Simulation summary

1. AlGaPdNi (F-43m, no. 216): HSE12s density of states within about 0.2 eV of the Fermi level 0.272 states/eV per atom, mean Fermi velocity 11.66 10⁵ m/s
2. Rh2TiGe2 (I4/mmm, no. 139): r²SCAN volume 15.9 Å³ per atom